DFT results

With derived from the RPA on the spins' coupling (on r2SCAN+U's orbitals), we obtain for CaMnF5 (space group C2/c, no. 15) a ΔE_RPA = E(FM) − E(lowest antiparallel order) of 19 meV per magnetic atom.
Calculations on LiMnPO4 (space group Cc) with derived from the RPA on the spins' coupling (on r2SCAN+U's orbitals) (remark: too small to rank the orders) yield a ΔE_RPA = E(FM) − E(lowest antiparallel order) of 2.8 meV per magnetic atom.
With derived from the RPA on the spins' coupling (on r2SCAN+U's orbitals), we obtain for defect chalcopyrite manganese thiogallate (remark: too small to rank the orders) a ΔE_RPA = E(FM) − E(lowest antiparallel order) of 1.8 meV per magnetic atom.
With derived from the RPA on the spins' coupling (on r2SCAN+U's orbitals), we obtain for calcite-type ferric borate a ΔE_RPA = E(FM) − E(lowest antiparallel order) of 90 meV per magnetic atom.
With derived from the RPA on the spins' coupling (on r2SCAN+U's orbitals), we obtain for AgTiF6 (space group P-1, no. 2) (remark: too small to rank the orders) a ΔE_RPA = E(FM) − E(lowest antiparallel order) of 1.1 meV per magnetic atom.
Calculations on tetragonal perovskite potassium chromium trifluoride with derived from the RPA on the spins' coupling (on r2SCAN+U's orbitals) yield a ΔE_RPA = E(FM) − E(lowest antiparallel order) of 8 meV per magnetic atom.
Calculations on SrBiFeTiO6 (space group R3, no. 146) with derived from the RPA on the spins' coupling (on r2SCAN+U's orbitals) yield a ΔE_RPA = E(FM) − E(lowest antiparallel order) of 10 meV per magnetic atom.
With derived from the RPA on the spins' coupling (on r2SCAN+U's orbitals), we obtain for double perovskite NiMnIn2O6 (remark: too small to rank the orders) a ΔE_RPA = E(FM) − E(lowest antiparallel order) of -2.1 meV per magnetic atom.
With derived from the RPA on the spins' coupling (on r2SCAN+U's orbitals), we obtain for Cd2MnTe3 (space group I-4m2, no. 119) a ΔE_RPA = E(FM) − E(lowest antiparallel order) of 19 meV per magnetic atom.
With derived from the RPA on the spins' coupling (on r2SCAN+U's orbitals), we obtain for MnW(PO4)2 (space group P21/m, no. 11) a ΔE_RPA = E(FM) − E(lowest antiparallel order) of 20 meV per magnetic atom.
Calculations on Sc2Cr2O7 (space group C2/m, no. 12) with derived from the RPA on the spins' coupling (on r2SCAN+U's orbitals) yield a ΔE_RPA = E(FM) − E(lowest antiparallel order) of 68 meV per magnetic atom.
Calculations on V6O5F19 (space group Cm, no. 8) with derived from the RPA on the spins' coupling (on r2SCAN+U's orbitals) (remark: too small to rank the orders) yield a ΔE_RPA = E(FM) − E(lowest antiparallel order) of 1 meV per magnetic atom.
With derived from the RPA on the spins' coupling (on r2SCAN+U's orbitals), we obtain for Fe9Ti3O16 (space group P-1, no. 2) a ΔE_RPA = E(FM) − E(lowest antiparallel order) of 75 meV per magnetic atom.
With derived from the RPA on the spins' coupling (on r2SCAN+U's orbitals), we obtain for Mn2FeSbO6 (space group R3, no. 146) a ΔE_RPA = E(FM) − E(lowest antiparallel order) of 88 meV per magnetic atom.
With derived from the RPA on the spins' coupling (on r2SCAN+U's orbitals), we obtain for MgCoAs2O7 (space group C2, no. 5) (remark: too small to rank the orders) a ΔE_RPA = E(FM) − E(lowest antiparallel order) of 0.6 meV per magnetic atom.
With derived from the RPA on the spins' coupling (on r2SCAN+U's orbitals), we obtain for CoHPO3·H2O (space group Pca21, no. 29) (remark: too small to rank the orders) a ΔE_RPA = E(FM) − E(lowest antiparallel order) of 0.5 meV per magnetic atom.
With derived from the RPA on the spins' coupling (on r2SCAN+U's orbitals), we obtain for α-MnB2O4 a ΔE_RPA = E(FM) − E(lowest antiparallel order) of 6.1 meV per magnetic atom.
Calculations on MgFe2Cr3O8 (space group R3m, no. 160) with derived from the RPA on the spins' coupling (on r2SCAN+U's orbitals) yield a ΔE_RPA = E(FM) − E(lowest antiparallel order) of 44 meV per magnetic atom.
Calculations on K2FeO4 (potassium ferrate(VI)) (space group Pnma, no. 62) with derived from the RPA on the spins' coupling (on r2SCAN+U's orbitals) yield a ΔE_RPA = E(FM) − E(lowest antiparallel order) of 5 meV per magnetic atom.
With derived from the RPA on the spins' coupling (on r2SCAN+U's orbitals), we obtain for AgMnF6 (space group P-1, no. 2) a ΔE_RPA = E(FM) − E(lowest antiparallel order) of 6.6 meV per magnetic atom.
Calculations on PrMnO4 (space group I41/amd) with derived from the RPA on the spins' coupling (on r2SCAN+U's orbitals) yield a ΔE_RPA = E(FM) − E(lowest antiparallel order) of 10 meV per magnetic atom.
Calculations on hollandite-type manganese dioxide with derived from the RPA on the spins' coupling (on r2SCAN+U's orbitals) yield a ΔE_RPA = E(FM) − E(lowest antiparallel order) of 46 meV per magnetic atom.
Calculations on CaMn2F6 (space group P42/mnm, no. 136) with derived from the RPA on the spins' coupling (on r2SCAN+U's orbitals) yield a ΔE_RPA = E(FM) − E(lowest antiparallel order) of 9.9 meV per magnetic atom.
Calculations on CoSeO3·H2O (space group P21/c, no. 14) with derived from the RPA on the spins' coupling (on r2SCAN+U's orbitals) yield a ΔE_RPA = E(FM) − E(lowest antiparallel order) of 7 meV per magnetic atom.